r2SCAN gives a tellurium dopant on an arsenic site (Te_As) (site 5 of 7) in InGa6As7 in Cm, No. 8 (1 out of 21) (remark: doubtful) an energy of substitution of 0.90 eV.

MS1 predicts that a two-dimensional structure of Bi2In2Sb2Te9 in Cm, No. 8 (2-layer) (remark: doubtful) has an IP of 5.06 eV.

PBEsol gives the Ta2Nb2Ru(110) surface in I4/mmm, No. 139 (4.5 Å thick) a density of electronic states g(E) within roughly 0.2 eV on either side of the Fermi level of 1.271 states/eV per atom.

r²SCAN+rVV10 predicts that a cadmium dopant on a scandium site (Cd_Sc) (site 2 of 4) in Sr3Sc4O9 in R3, No. 146 (1 out of 8) has a total magnetic moment per cell of 1 Bohr magnetons and a maximum local spin moment of 0.170 Bohr magnetons.

HSE06 gives the (100) surface of MnCo4Ni4 in I4/mmm (3.7 Å film) (remark: doubtful: it includes the strain energy of another functional's geometry) a surface energy γ of 2.03 J/m².

HSE12s gives the Sc6Si2C(111) surface in Fm-3m, No. 225 (5.0 Å thick) a work function of 3.92 eV.

PBEsol predicts that a neutral arsenic monovacancy (V_As) (site 2 of 2) in Al7P5As2 in R3m, No. 160 (56-atom simulation cell) (remark: doubtful: the moment doesn't fit the electron count, so bands are partly filled on this k-mesh) has a total magnetic moment per cell of 0.778 Bohr magnetons and a maximum local spin moment of 0.071 Bohr magnetons.

r2SCAN gives the Cs2BaSn2S4(010) surface in C2/m, No. 12 (6.2 Å thick) an electron affinity (EA) of 2.13 eV.

r²SCAN+SOC predicts that the Pd2In(010) surface in Pnma, No. 62 (10.4 Å thick) has a density of electronic states g(E) within roughly 0.2 eV on either side of the Fermi level of 0.391 states/eV per atom.

HSEsol predicts that Li8Be4SnGe3 in P-43m, No. 215 has a hole effective mass (harmonic mean over directions) of 0.114 m_0.

PET-OMat-S (machine-learned potential) gives YRhBi2 in C2/m, No. 12 an enthalpy of formation of -0.51 eV per atom.

r2SCAN predicts that HfTiSi in Pnma, No. 62 has a unit cell dimension a of 6.846 Å, a lattice parameter b of 3.719 Å and a lattice constant c of 8.108 Å.

r²SCAN+SOC gives YSc2Hf3Ir6 in Immm, No. 71 an atomic volume of 17.5 Å³/atom.

optB86b-vdW gives Sb substituting for S (site 4 of 5) in W3MoS5Te3 in P1 (1 in 10) a calculated maximum gap around the Fermi energy of 0.580 eV and a calculated ε(lowest unoccupied) − ε(highest occupied) of 0.000 eV.

PBEsol predicts that Re substituting for Mn (site 3 of 3) in Mn7Fe9 in Pm-3m (1 in 14) has a density of electronic states g(E) within roughly 0.4 eV on either side of the Fermi level of 1.221 states/eV per atom, an electron spin polarization in an energy window around EF of 52.05 %, a total magnetic moment per cell of 50.75 Bohr magnetons and a maximum local spin moment of 2.262 Bohr magnetons.

r2SCAN predicts that SrLaPt2As2 in P-3m1, No. 164 has a density of electronic states g(E) within roughly 0.2 eV on either side of the Fermi level of 0.235 states/eV per atom.

PBEsol gives Fe6CoNi5Pt2 in Amm2, No. 38 an atomic volume of 11.6 Å³/atom.

HSE06 gives the (010) surface of Mo2P3As in Cm (6.3 Å film) (remark: doubtful: it includes the strain energy of another functional's geometry) a surface energy γ of 2.49 J/m².

PBEsol predicts that a neutral nickel monovacancy (V_Ni) in Ta5Ni4P4 in P-1, No. 2 (vs. pure elements, 26 atoms/cell) has an energy of formation of 1.14 eV.

MGGAC gives the Ca2PdH4(100) surface in I4/mmm, No. 139 (8.8 Å thick) (remark: doubtful) a work function of 3.59 eV.

LDA predicts that a neutral yttrium monovacancy (V_Y) (site 2 of 3) in Mg4Y5Ag in P4/mmm, No. 123 (vs. pure elements, 40 atoms/cell) (remark: doubtful: it includes the strain energy of another functional's geometry) has an energy of formation of 1.71 eV.

BEEF-vdW predicts that chalcopyrite AgTlS2 has an enthalpy of formation of -0.17 eV per atom.

PET-OMat-S (machine-learned potential) gives In3GaAl2P3Sb2As in R3, No. 146 a Hill shear modulus of 25.60 GPa, a VRH-averaged elastic modulus E of 65.83 GPa, an elastic constant C11 of 82.13 GPa, an elastic constant C12 of 33.00 GPa, an elastic constant C13 of 30.98 GPa and an elastic constant C33 of 110.0 GPa.

HSE06 gives neutral boron in an interstitial position (B_i) in LaPtAs in P6_3/mmc, No. 194 (vs. pure elements, 24 atoms/cell) (remark: doubtful: it includes the strain energy of another functional's geometry) an energy of formation of 2.25 eV.

vdW-DF-cx predicts that a (100) slab of Mn3Ga2Al2 (roughly 8 angstroms thick, using the ordered phase's crystallographic axes, outermost aluminum atoms replaced by indium) has a density of electronic states g(E) within roughly 0.2 eV on either side of the Fermi level of 0.705 states/eV per atom, an electron spin polarization in an energy window around EF of -4.69 % and a maximum local spin moment of 2.915 Bohr magnetons.

PBEsol gives Ca2Ti2S3O3 in Fmm2, No. 42 (remark: doubtful) a hole effective mass (harmonic mean over directions) of 0.419 m_0.

PBEsol predicts that a neutral copper monovacancy (V_Cu) in AgCuIn4 in Fmmm, No. 69 (24-atom simulation cell) has a density of electronic states g(E) within roughly 0.4 eV on either side of the Fermi level of 0.386 states/eV per atom.

TASK gives the YNbIr2Sb2(010) surface in Pmn2_1, No. 31 (9.0 Å thick) an electron affinity (EA) of 2.62 eV.

optB88-vdW predicts that the (001) surface of Sc2SbSe in Pnma (6.7 Å film) has a work function of 2.44 eV.

rev-vdW-DF2 gives a neutral strontium monovacancy (V_Sr) (next to 4 As, 2 P and 8 Pd) in Sr2Pd3AsP2 in Immm, No. 71 (vs. pure elements, 32 atoms/cell) (remark: doubtful: it includes the strain energy of another functional's geometry) an energy of formation of 3.90 eV.

PET-OMat-S (machine-learned potential) gives Zr2TaFe in P4mm, No. 99 a Hill shear modulus of 32.15 GPa, a VRH-averaged elastic modulus E of 88.19 GPa, an elastic constant C11 of 191.2 GPa, an elastic constant C12 of 76.58 GPa, an elastic constant C13 of 96.68 GPa and an elastic constant C33 of 124.7 GPa.

r2SCAN gives the Sc2CuGe2(010) surface in C2/m, No. 12 (6.0 Å thick) a density of electronic states g(E) within roughly 0.2 eV on either side of the Fermi level of 0.631 states/eV per atom.